Simulation summary

Formula, Symmetry, System, Theory, Remark, Result
cubic gallium arsenide, -, "nearest-neighbor Si_As–V_As pair, charge 0, C1 symmetry, atom: the defect's Si, with 4 Ga as neighbours", r2SCAN meta-GGA, -, Einstein wavenumber ν̃_E in the stiffest direction with the remaining atoms held fixed 372 cm-1; Einstein wavenumber along the intermediate principal axis (all other atoms fixed) 364 cm-1; lowest vibrational wavenumber from the single-atom partial Hessian (all other atoms frozen) 309 cm-1
wurtzite gallium nitride, -, "nearest-neighbor Li_Ga–Mg_Ga pair, charge -1, C1 but nearly Cs symmetry, atom: the defect's Li, with 4 N as neighbours", r2SCAN meta-GGA, a nearby empty level may soften the modes too much, Einstein wavenumber ν̃_E in the stiffest direction with the remaining atoms held fixed 483 cm-1; Einstein wavenumber along the intermediate principal axis (all other atoms fixed) 388 cm-1; lowest vibrational wavenumber from the single-atom partial Hessian (all other atoms frozen) 331 cm-1
4H-silicon carbide, P6_3mc, "nearest-neighbor P_C–Si_C pair, 4H polytype, charge +1, Cs symmetry, atom: the defect's Si, with 4 Si as neighbours", r2SCAN meta-GGA, -, Einstein wavenumber ν̃_E in the stiffest direction with the remaining atoms held fixed 543 cm-1; Einstein wavenumber along the intermediate principal axis (all other atoms fixed) 523 cm-1; lowest vibrational wavenumber from the single-atom partial Hessian (all other atoms frozen) 495 cm-1
wurtzite aluminum nitride, -, "Be_Al, charge 0, C3v symmetry, atom: the defect's Be, with 3 N as neighbours", RPBE at r2SCAN's lattice, -, Einstein wavenumber ν̃_E in the stiffest direction with the remaining atoms held fixed 638 cm-1
o-hafnia, Pca2_1, "nearest-neighbor C_O–H_i pair, charge +1, at a 3-fold site of O, C1 symmetry, atom: the defect's H, with 1 C and 1 Hf as neighbours", r2SCAN meta-GGA, -, Einstein wavenumber ν̃_E in the stiffest direction with the remaining atoms held fixed 2949 cm-1; Einstein wavenumber along the intermediate principal axis (all other atoms fixed) 1187 cm-1; lowest vibrational wavenumber from the single-atom partial Hessian (all other atoms frozen) 843 cm-1
zinc-blende gallium phosphide, -, "Si_Ga, charge +1, Td symmetry, atom: the defect's Si, with 4 P as neighbours", r2SCAN meta-GGA, -, Einstein wavenumber ν̃_E in the stiffest direction with the remaining atoms held fixed 370 cm-1; Einstein wavenumber along the intermediate principal axis (all other atoms fixed) 370 cm-1; lowest vibrational wavenumber from the single-atom partial Hessian (all other atoms frozen) 370 cm-1
sinoite (disilicon dinitride oxide), -, "nearest-neighbor Al_Si–P_Si pair, charge 0, C1 symmetry, atom: the defect's P, with 1 O and 3 N as neighbours", r2SCAN meta-GGA, -, Einstein wavenumber ν̃_E in the stiffest direction with the remaining atoms held fixed 747 cm-1; Einstein wavenumber along the intermediate principal axis (all other atoms fixed) 649 cm-1; lowest vibrational wavenumber from the single-atom partial Hessian (all other atoms frozen) 642 cm-1
hafnium silicate (HfSiO4), I4_1/amd, "nearest-neighbor V_O–H_i pair, charge -2, C1 symmetry, atom: the defect's H, with 2 Hf, 1 Si and 1 O as neighbours", r2SCAN meta-GGA, -, Einstein wavenumber ν̃_E in the stiffest direction with the remaining atoms held fixed 1715 cm-1; Einstein wavenumber along the intermediate principal axis (all other atoms fixed) 1056 cm-1; lowest vibrational wavenumber from the single-atom partial Hessian (all other atoms frozen) 911 cm-1
C, Fd-3m, "Be on C's site next to O on C's site, charge -1, Cs symmetry, atom: the defect's O, with 2 C and 1 Be as neighbours", r2SCAN meta-GGA, -, Einstein wavenumber ν̃_E in the stiffest direction with the remaining atoms held fixed 776 cm-1; Einstein wavenumber along the intermediate principal axis (all other atoms fixed) 741 cm-1; lowest vibrational wavenumber from the single-atom partial Hessian (all other atoms frozen) 607 cm-1